BaZnO2 [P3121] (-1.2% uniaxial strain along [0001]) was studied in HSE06, where its calculated band gap equals 3.99 eV.
Within revTPSS, Ba6 Se8 Zr1 [Fm$\bar{3}$m, no. 225] is found to have a calculated band gap of 2.06 eV.